Simulation summary

[transition-state theory on rev-vdW-DF2//r2SCAN+rVV10 (no better than guessing on published processes)] clean tungsten (110) versus OH-terminated amorphous SiO2 (4.1 OH/nm²), initial uptake of HfI4 after the inhibitor butanal (100 Pa; a full layer wherever it stays), gas-phase precursor at a pressure of 10 Pa (remark: this method missed its lab check on sticking probabilities; first steps on ideal surfaces, not a film's selectivity; one patch of a glass that a learned potential made; the limits are for a further step that takes 1 s or no time; the reference surface relaxed to a lower form; the slab has a lower form; this approach missed its lab check on selectivity; uptake on W(110) is rough): lower bound on log10(r_uptake on W(110) / r_uptake on SiO2) at 150 °C = -26.6, lower bound on log10(r_uptake on W(110) / r_uptake on SiO2) at 250 °C = -23.8, lower bound on log10(r_uptake on W(110) / r_uptake on SiO2) at 350 °C = -22.7, upper limit of log10 of the uptake rate on W(110) over that on SiO2 at 150 °C = -8.5, upper limit of log10 of the uptake rate on W(110) over that on SiO2 at 250 °C = -7.9, upper limit of log10 of the uptake rate on W(110) over that on SiO2 at 350 °C = -7.4